* reaction 6 Al(CH3CH(CH2)CH3)3(g) + Ru(chd)(CO)3(g) → RuAl6(s) + C6H6(g) + 9 CH3CH(CH3)CH3(g) + 9 CH3C(CH2)CH3(g) + 3 CO(g) + H2(g), chd: 1,3-cyclohexadiene: RPBE//rev-vdW-DF2 (remark: this method missed its lab check, putting depositions too far uphill) electronic reaction energy ΔE_r -3.56 eV, reaction free energy at 200 °C with each gas at 1 bar -15.65 eV, reaction free energy at 300 °C with each gas at 1 bar -17.98 eV, reaction free energy at 400 °C with each gas at 1 bar -20.27 eV